First-principles data

Within DFT (PBE), Sn3Si5 (#156) (same cell size and shape as Ge3Si5) is found to have a density of states within about 0.2 eV of the Fermi level of 0.234 states/eV per atom. A freestanding sheet of WMoS4 (uniaxial strain of +0.5% in the sheet plane, transverse to the shortest primitive vector) was studied in DFT (PBEsol), where its computed band gap equals 0.0 eV. Sc2AlN3 (#164) (same cell size and shape as Sc2GaN3) was studied in HSEsol, where its computed band gap equals 1.4 eV. Within DFT (PBEsol), Co2Pd4Ge2Si (Pm) is found to have a density of states within about 0.2 eV of the Fermi level of 0.610 states/eV per atom, a spin polarisation near the Fermi level of -44.96 % and a largest spin moment on one atom of 1.093 μB.